According to r2SCAN meta-GGA, Ti₃GeN (space group #63) (face: (0 1 0), rich: Ge) has a surface energy of the most stable (010) termination in the Ge-rich limit of 1.97 J m⁻².